formula & symmetry & method & energy of mixing from Nb3AsP2 and Ta3AsP2 in the Cm structure [meV/atom] \\
\hline
Ta3Nb3As2P4 & Cm & DFT-PBEsol & -2.241 \\